## CaLiPb [I4/mmm]
DFT-LDA results
density of states N(E) averaged over approximately EF ± 0.2 eV: 0.670 states/eV per atom

## AsGa2N [Cm, No. 8]
r²SCAN results
enthalpy of formation: -0.35 eV/atom

## Ag7Ni [Fm-3m, No. 225]
GGA-PBEsol results
resistivity ρ at 300 K: 2.9 micro-ohm cm

## CuIr2Mg8Mn [P422, No. 89]
vdW-DF-cx results
remark: not the ground state; doubtful: it includes the strain energy of another functional's geometry
enthalpy of formation: -0.10 eV/atom